First-principles data

We ran r²SCAN+D3(BJ)-ATM on a neutral La antisite on the K site (LaK) (site 1 of 2) in rhombohedral RbK2LaI6 in R3 (supercell size: 30 atoms) and found that its calculated widest gap in the density of states around E_F is 3.480 eV and its calculated occupied-unoccupied gap is 0.037 eV. When an orthorhombic Ti2NbCo3(001) slab in Imma (film 11.7 angstroms in thickness) is calculated with HSE06, the average DOS within approximately ±0.2 eV of the Fermi level is 0.379 states/eV per atom. When a cubic TiMnIrGe(110) slab in F-43m (film 8.4 angstroms in thickness) is calculated with PBEsol, the maximum site-projected spin moment is 2.802 μB. We ran HSE06 on an orthorhombic CoCrO4(110) slab in Cmcm (film 13.4 angstroms in thickness) and found that its average nearest-neighbour interatomic distance is 1.684 angstrom, its slab thickness between the outermost nuclei is 12.01 angstrom and its minimum atomic pair distance r_min is 1.591 angstrom.